First-principles data

compound & space group & functional & incompressibility [GPa] \\
\hline
Gd₈Lu₇ScO₂₄ & P-1 & r²SCAN & 162 \\